First-principles data

At the DD-PBE0 on HSE06 geometries level, a vacancy on the O sublattice adjacent to a Ti dopant on a Hf site in monoclinic HfO2 (#14) (charge 0, spin 1, on the O site with 3 Hf at a mean 2.08 Å, about C1 symmetry, nucleus: O with 3 Hf at 2.05 to 2.10 Å, 3.65 Å from the atom with the most spin) shows an isotropic ¹⁷O hyperfine coupling a of -3.93 MHz, an axial ¹⁷O hyperfine coupling b (A∥ = a + 2b) of -1.29 MHz, a quadrupole coupling eQVzz/h of ¹⁷O of 0.75 MHz and a net spin on the atom (in its Voronoi cell) of 0.034 electrons.
At the HSE06 hybrid DFT level, interstitial H near the interface of SiO2 on Si(110) (5.2 Å into the amorphous SiO2 from interface 2, bonded to 1 O at charge +1, bonded to 1 Si at charge -1) (remark: one site in one model; a metastable level; a lower state of another sort isn't counted; this method missed its lab check; includes rebonding) shows a mass-weighted displacement ΔQ between the charge states (0/-1) of 8.1 amu^½ Å.
At the ωB97M-V//r2SCAN+rVV10 level, benzoic acid adsorbed on amorphous SiO2 with 4.1 OH/nm² (lateral cell area: 1.45 nm²) (remark: not checked against measurements; one patch of a glass that a learned potential made; the slab has a lower form) shows a molecular adsorption energy (negative if bound) of -1.42 eV.
According to r2SCAN meta-GGA, heavily germanium-doped GaAs (F-43m, 1.4×10²¹ dopant atoms/cm³ on 6.25% of the arsenic sites) (neutral dopants in a periodic supercell, undoped r2SCAN lattice parameters, without SOC) (remark: the same calculation in HSE06 missed its lab check) has a theoretical change in the band gap (undoped host with as many holes in jellium) of 0.012 eV, a rise of the absorption edge (undoped host with as many holes in jellium) of 0.650 eV, an optical effective mass (undoped host with as many holes in jellium) of 0.439 m_e and a unscreened plasma energy (undoped host with as many holes in jellium) of 2.08 eV.
According to PBEsol ΔSCF on r2SCAN geometries, an As dopant on an Al site in AlN (charge -2, atom: As with 3 N at 2.02 to 2.50 Å, part of the defect) (remark: such values missed their lab check) has a core-level As 3d binding-energy shift (relative to As on Al's site at charge +2) of -5.39 eV.
At the rev-vdW-DF2//r2SCAN+rVV10 level, the reaction HfCl4 → HfCl3* + Cl* at a full inhibitor layer of butanethiol (bound by BuSH + OH* → C4H9S* + H2O; 5.2 per nm²) on amorphous InGaZnO4 with 6.9 OH/nm² (lateral cell area: 1.16 nm²) (remark: not checked against measurements; a surface atom is drawn up, over an unknown barrier; in the adsorbed product the ligand only bridges to the surface; one patch of a glass that a learned potential made; the slab has a lower form) shows a reaction energy (from the separated reactants to the adsorbed products) of 0.09 eV.
At the r2SCAN+rVV10//rev-vdW-DF2 level, MoO2I adsorbate on the silicon-terminated (112) face of tetragonal-phase MoSi2 (remark: the same calculation in rev-vdW-DF2 missed its lab check on binding energies; the surface itself rearranges) shows a harmonic free energy of adsorption at 10 Pa (200 °C) of -3.91 eV, a harmonic free energy of adsorption at 10 Pa (300 °C) of -3.60 eV and a harmonic free energy of adsorption at 10 Pa (400 °C) of -3.30 eV.
At the r2SCAN+rVV10 level, an O atom (in C5MoO5; bonded to C; one of 5 alike) of the adsorbed product of the step Mo(CO)6 → Mo(CO)5* + CO* on pristine Cu(111) (surface coverage 1.14 nm⁻²) (remark: the product may have lower forms) shows a bond length O-C of 1.15 Å and a height above the adsorbate-free surface's top heavy atom of 2.8 Å.
At the PBEsol on r2SCAN+rVV10 geometries level, a zero-bias MIM junction of FE Hf0.5Zr0.5O2(001) (Pca2_1) with Mo(110) on both sides (8 cation planes thick, ordered alloy, bcc Mo strained to fit the film, abrupt single-domain model, polarization counted from cubic fluorite, with 1 O removed for each outermost cation at its top interface, polarized toward the top interface) (remark: not checked against measurements) shows a shift of the top interface's electron barrier from the stoichiometric interface's of -0.82 eV.
According to harmonic transition-state theory on optB88-vdW//rev-vdW-DF2, the reaction CH3NCH* → CH3NC* + H* on Si/Ti-terminated C54-TiSi2(131) (axes a < b < c) (remark: the same calculation in rev-vdW-DF2 missed its lab check on barriers) has a log10 of the forward rate constant in s⁻¹ (200 °C) of 7.0, a log10 of the forward rate constant in s⁻¹ (300 °C) of 8.3, a log10 of the forward rate constant in s⁻¹ (400 °C) of 9.2 and a log10 of the backward rate constant in s⁻¹ (300 °C, per site at unit coverages) of 9.9.
At the DFT (PBEsol) level, cubic RuSi (#221) (tensile loading in the [110] direction, uniaxial stress state) shows a true tensile stress (at 1% tensile strain) of 2.42 GPa, a true tensile stress (at 2.5% tensile strain) of 6.30 GPa and a true tensile stress (at 5% tensile strain) of 12.7 GPa.
According to HSE06 (partly with r2SCAN force constants) + T-matrix and Boltzmann transport, an Al dopant on a Ga site in GaP (N_defect = 1E+20 cm-3, zero defect charge) (remark: the same calculation in r2SCAN missed its lab check) has a mean phonon-defect scattering rate from the mass change alone (0.5 THz) of 0.0033 ns⁻¹, a mean phonon-defect scattering rate from the mass change alone (1 THz) of 0.055 ns⁻¹, a mean phonon-defect scattering rate from the mass change alone (1.5 THz) of 0.31 ns⁻¹, a mean phonon-defect scattering rate from the mass change alone (2 THz) of 1.1 ns⁻¹ and a mean phonon-defect scattering rate from the mass change alone (3 THz) of 11 ns⁻¹.
According to CCSD(T)//ωB97X-D3(BJ), the vapor-phase abstraction reaction of WCl5 with hydrogen atoms producing WCl4 and HCl (remark: the same calculation in ωB97M-V missed its lab check on transition metals' reaction enthalpies; strong spin-orbit coupling is left out) has a reaction enthalpy at 298 K of -172.0 kJ/mol.
At the HSE06 on r2SCAN+rVV10 geometries level, Sc-doped wurtzite AlN with Sc on 41.7% of cation sites (σ = 0, single SQS configuration, Al28Sc20N48) (remark: this method missed its lab check) shows a theoretical band gap (counting any defect levels) of 4.43 eV.
According to r2SCAN with spin–orbit coupling, hexagonal LaIr3B2 (#191) (at the r2SCAN equilibrium geometry) has a mean Fermi velocity of 4.95 ×10⁵ m/s.
At the HSE06 on r2SCAN geometries level, a hydroxyl's H at interstitial H (charge -1; with two electrons trapped on metals) in amorphous GaZnO_x (Ga/Zn = 1/5) (remark: such values missed their lab check, which had only other elements; a learned potential made the glass; some sites may ionize in a larger cell; most sites include a lasting rearrangement of the glass; most sites are probably less stable than at charge +1) shows a size of the quadrupole coupling C_Q of ²H (mean over 8 sites) of 0.238 MHz, a size of the quadrupole coupling C_Q of ²H (lowest of 8 sites) of 0.157 MHz, a size of the quadrupole coupling C_Q of ²H (highest of 8 sites) of 0.289 MHz and a scatter (1σ) of the size of the quadrupole coupling C_Q of ²H (over 8 sites) of 0.042 MHz.
According to PBEsol ΔSCF on r2SCAN geometries, Cu on Zn's site next to F on O's site in wurtzite ZnO (P63mc) (charge 0, atom: O with 3 Zn at 1.93 to 1.94 Å and 1 Cu at 2.18 Å, 2.2 Å from the defect) (remark: such values missed their lab check) has a core-level O 1s binding-energy shift (relative to the perfect crystal) of -0.55 eV.
At the r2SCAN+rVV10 level, a single Co adatom on free-standing pristine monolayer 1H-WSe2 under 6% biaxial tensile strain (remark: this method missed its lab check) shows a binding energy (at its deepest site, against the free atom, positive if bound) of 3.18 eV and an energy relative to bulk Co (at its deepest site) of 1.71 eV.
According to RPBE on rescaled r2SCAN geometries, interstitial O in hexagonal Os (#194) (H2O and H2 partial pressures of 1 bar each, compound formation neglected) (remark: the same calculation in r2SCAN missed its lab check on heats of solution) has a log10 of the solubility in O atoms per host atom (100 °C) of -71.4, a log10 of the solubility in O atoms per host atom (400 °C) of -40.6 and a log10 of the solubility in O atoms per host atom (800 °C) of -26.2.
At the HSE06 hybrid DFT level, interstitial Fe in zinc-blende SiGe (an ordered alloy, charge +1, spin 3/2, about C3v symmetry, nucleus: Ge with 4 Si at 2.38 to 2.40 Å, 4.89 Å from the atom with the most spin) (remark: the isotropic part lacks core polarization) shows a principal ⁷³Ge hyperfine value (smallest in size) of -1.93 MHz, a principal ⁷³Ge hyperfine value (middle in size) of -1.93 MHz and a principal ⁷³Ge hyperfine value (largest in size) of -3.35 MHz.
According to scalar-relativistic ωB97M-V, an isolated pair of neutral Al and Br atoms (lowest electronic state found, relative to the separate atoms) (remark: not checked against measurements) has an interaction energy (0.2 Å apart) of 8661.0 eV, an interaction energy (0.25 Å apart) of 5419.5 eV, an interaction energy (0.3 Å apart) of 3534.6 eV, an interaction energy (0.35 Å apart) of 2399.3 eV, an interaction energy (0.4 Å apart) of 1697.2 eV and an interaction energy (0.45 Å apart) of 1245.9 eV.
At the r2SCAN meta-GGA level, the fcc Au bicrystal boundary of Σ3 asymmetric tilt type, (110)∥(114), tilt axis [1-10] (remark: this method missed its lab check) shows a grain boundary energy of 0.192 J/m² and an excess volume per area of 0.19 Å.
According to HSE06 (relaxed in HSE06) + transition-state theory with r2SCAN prefactors, interstitial H in a non-crystalline In-Ga-Zn mixed oxide (In:Ga:Zn = 1:2:1 by moles of metal) (realization no. 4 of the 171-atom cell) (remark: a learned potential made the glass; the activation energy is too high, to judge by measurements) has an activation energy of the defect's diffusivity (charge +1, 100 to 400 °C) of 1.39 eV and a log10 of the diffusivity's Arrhenius prefactor in cm²/s (charge +1, 100 to 400 °C) of -1.5.
At the r2SCAN+rVV10 level, a parallel InSe bilayer at 50% of the interlayer displacement from AbbA BccB to AbbA CaaC stacking (vertical pressure Pz = 1 GPa, site labels in bottom-up order, uppercase anions) (remark: not checked against measurements) shows an energy (enthalpy) relative to AbbA BccB stacking of 30.34 meV per unit cell and an interlayer spacing between the facing atomic planes of 3.076 Å.
According to transition-state theory with Eckart tunneling on ωB97M-V//ωB97X-D3(BJ), the gas-phase ligand exchange Hf(CH3O)4 + AlH3 → HfH(CH3O)3 + AlH2(CH3O) (remark: not checked against measurements; in ωB97M-V at 300 °C it's limited by the products' separation, so only an upper bound; overstated, as the saddle lies below the reactants; the pair may be trapped as a complex) has a log10 of the reaction probability per collision (100 °C, high-pressure limit) of -1.4, a log10 of the reaction probability per collision (200 °C, high-pressure limit) of -0.7, a log10 of the reaction probability per collision (300 °C, high-pressure limit) of -0.4 and a log10 of the reaction probability per collision (400 °C, high-pressure limit) of -0.2.
According to r2SCAN meta-GGA, a free-standing 0.48 nm diameter [111] nanowire of TiN (Fm-3m) (14 atoms per repeat, as Ti7N7, 300 K, current along the wire, by projection on atomic spheres) (remark: magnetic here, unlike the bulk, perhaps spuriously; another spin state competes; very sensitive to the Fermi level) has a share of the ballistic conductance (on the undercoordinated atoms) of 90.0 %.
According to RPBE on rescaled rev-vdW-DF2 geometries, Br in place of one Al atom 4.2 Å below the Al/Ni-terminated NiAl(110) surface (remark: the same calculation in rev-vdW-DF2 missed its lab check on pure metals) has a substitution energy (Br taken from gaseous HBr minus ½ H2, Al returned to solid Al) of 4.77 eV.
At the r2SCAN meta-GGA level, a C dopant on an Al site adjacent to a C dopant on an Al site in alpha-Al2O3 (#167) (charge +2, Ci symmetry, local vibrational mode: the 3rd highest of 6, shared by the defect's C and C) (remark: its lab check passed, but had no case like this) shows a harmonic wavenumber of 1328 cm-1 and a harmonic wavenumber (¹³C in place of ¹²C at both of the defect's C) of 1289 cm-1.
At the LAK on r2SCAN geometries level, an O atom (bonded to 2 Ga and 1 Zn; 2.98 Å from the defect) at an O vacancy (charge 0; the missing O was bonded to 1 Ga and 2 Zn; nearest metals Ga at 1.4 Å, Zn at 1.6 Å, Zn at 2.2 Å, Ga at 3.1 Å and Ga at 3.5 Å) in amorphous GaZnO_x (Ga/Zn = 1/1) (remark: such values missed their lab check; a learned potential made the glass) shows a quadrupole coupling C_Q of ¹⁷O of 4.47 MHz.
At the optB88-vdW//rev-vdW-DF2 level, the carbon-depositing step CH2C* → CH2* + C* on the (110) face of molybdenum (remark: not checked against measurements) shows a reaction energy (each species adsorbed separately) of -0.11 eV.
According to ωB97M-V//ωB97X-D3(BJ), dissociative electron attachment to gas-phase TaCl3(OH) yielding Cl⁻ and TaCl2(OH) (remark: not checked against measurements; a ground state's spin is unsure; spin-contaminated) has a thermochemical threshold energy at 0 K of 0.62 eV.
According to r2SCAN+rVV10, one Pb atom on free-standing graphene with a six-atom hole (one ring) whose 6 rim atoms are replaced by N (where it lands) has a Bader charge of Pb of 1.13 e, a Hirshfeld moment of Pb of 0.42 μB, a net spin moment of 1.03 μB and a shortest Pb-N distance of 2.63 Å.